{"compound": "pristine am-InGaZnO4 surface", "system": "N atom (in C8H24N4Ta; bonded to 2 C and Ta, and to Ga of the surface) of the adsorbed product of the step Ta(NMe2)5 → Ta(NMe2)4* + NMe2*, surface coverage 0.86 nm⁻²", "method": "HSE06 ΔSCF on r2SCAN+rVV10 geometries", "remark": "its lab check passed, but had no case like this; one small patch, and a learned potential made the glass; the product may have lower forms", "N 1s XPS peak position on a binding-energy scale zeroed at the adsorbate-free surface's vacuum level and calibrated with one measured line [eV]": 404.46}
{"compound": "amorphous indium-gallium oxide (1:5 In:Ga)", "system": "Ga atom (bonded to 5 O; 3.51 Å from the defect) at an O vacancy holding one H (charge +1; as H on metal; the missing O was bonded to 1 In and 3 Ga; nearest metals Ga at 2.0 Å, In at 2.3 Å, Ga at 2.4 Å, Ga at 2.9 Å and In at 3.6 Å)", "method": "LAK on r2SCAN geometries", "remark": "such values missed their lab check; a learned potential made the glass", "⁷¹Ga quadrupole coupling constant (C_Q) [MHz]": 14.0}
{"compound": "reaction [CdCl2(H2O)4] (octahedral, singlet) → [CdCl2(H2O)3] (trigonal bipyramidal, singlet) in water", "system": "balanced with H2O(l)", "method": "r2SCAN-D4/SMD//B3LYP-D4 with no outer waters", "remark": "not checked against measurements", "standard Gibbs free energy change at 25 °C [kJ/mol]": -4.1}
{"compound": "near-interfacial V_O in an amorphous HfO2/In3GaZn2O8 bilayer, both layers amorphous", "system": "2.8 Å into the amorphous In3GaZn2O8 from interface 2, total charge +2, reaction: H in the O vacancy + H on a nearby anion → the vacancy + H2", "method": "HISS + transition-state theory with a kT/h prefactor", "remark": "one path at one site in one model; the reactants have a lower arrangement; not checked against measurements", "log10 of the forward rate constant (s⁻¹) from the ZPE-corrected barrier at 125 °C": 4.9, "log10 of the forward rate constant (s⁻¹) from the ZPE-corrected barrier at 400 °C": 8.4}
{"compound": "reaction Sc(CH3CH(CH2)CH3)Br2* → Sc(CH3C(CH2)CH3)Br2* + H* on Al/Sc-terminated Al3Sc(111)", "method": "rev-vdW-DF2", "remark": "the barrier may be too low, as DFT didn't follow the whole path", "d(C–H) at the transition state for the bond being cleaved [Å]": 1.68, "ν_imag of the transition state (magnitude, slab frozen) [cm^-1]": 637, "Q_ads^TS (Bader, net) [e]": -0.60, "ZPE(TS) − ZPE(reactant state) [eV]": -0.15}
{"compound": "bare monoclinic WO3(001) substrate", "system": "ordered monolayer of the thiol C12H23F3S (R-SH → RS* + H*, R = 12,12,12-trifluorododecyl, H* on a surface anion)", "method": "BEEF-vdW on rev-vdW-DF2 geometries", "remark": "not checked against measurements; a small difference, which magnifies errors; at one density or more, protons moved, so the layer isn't quite the equation's product", "differential reaction energy per molecule from 1.84 to 3.69 molecules/nm² (negative = favorable) [eV]": -1.4}
{"compound": "beta-Si3N4", "space_group": "P6_3/m, no. 176", "system": "pair made of Ge substituting for Si and the H interstitial, minimum-energy configuration at every charge state", "method": "HSE06", "remark": "not checked against measurements", "relaxation volume of the defect with charge -1, electron chemical potential at the VBM [Å3]": 5.9, "ΔV_rel (q = -1, EF = EC) [Å3]": 3.6, "slope of defect formation energy vs. (001) biaxial tensile strain, charge state -1, Fermi level at VBM [meV/%]": -237, "rate of change of the formation energy with uniaxial-stress tensile strain along [100], q = -1, Fermi energy at the valence band edge, lowest value over orientations [meV/%]": -155, "max. dE_f/dε over orientations (uniaxial stress ∥ [100], tensile ε > 0, q = -1, EF = E_VBM) [meV/%]": 8}
{"compound": "IrCl2 + NH2 dissociation channel of the isolated IrCl2(NH2) molecule", "method": "CCSD(T)//ωB97X-D3(BJ)", "remark": "not checked against measurements", "D_0 [eV]": 2.72}
{"compound": "p-OSG (SiCOH) with 2 CH3 per 3 Si (cell composition Si27C18O45H54)", "system": "reaction Si-O + HBr → Si-Br + H-O of one molecule with one Si-O bond, attack at the Si of one SiO3C1 unit, 1.64 Å bond picked for low saddle-point energy, leaving O shared by 2 Si with a bridging angle of 128°", "method": "r2SCAN on r2SCAN+rVV10 geometries", "remark": "barely checked against measurements; the glass is a bond-switching model; probably about 0.2 eV too low, to judge by coupled cluster on molecules", "transition-state energy relative to the gas-phase molecule and pristine glass [eV]": 0.96, "E_act with respect to the molecule's most favorable state next to the bond [eV]": 1.13}
{"compound": "osmium silicide OsSi", "space_group": "Pm-3m, no. 221", "system": "atomic site-swapping disorder, long-range atomic order 0.75, ordered limit 1, random limit 0", "method": "PBEsol", "remark": "run without spin, though such a defect may be magnetic; the lattice partly rebuilt itself on relaxing", "electronic density of states at the Fermi energy, N(EF) [states/(eV atom)]": 0.26, "ΔE per atom with respect to the ideal crystal [eV per atom]": 0.224}
{"compound": "monoclinic (P21/c) ZrO2 with Co on 3.12% of the cation sites and compensating vacancies on 1.56% of the O sites", "system": "stress-free, one quasi-random Zr31CoO63 cell", "method": "r2SCAN+rVV10", "mean strain-clamped static permittivity, electronic plus ionic": 19.5, "smallest eigenvalue of the static εr tensor at zero strain change": 16.1, "intermediate principal clamped static permittivity ε^S": 20.5, "largest eigenvalue of the static dielectric tensor at fixed strain": 21.8}
{"compound": "aqueous conversion of [NiCl2(H2O)4] (octahedral, triplet) to [NiCl2(H2O)3] (square pyramidal, triplet)", "system": "balanced with H2O(l)", "method": "r2SCAN-D4/SMD//B3LYP-D4 with no outer waters", "remark": "not checked against measurements", "standard Gibbs free energy change at 25 °C [kJ/mol]": 20.7}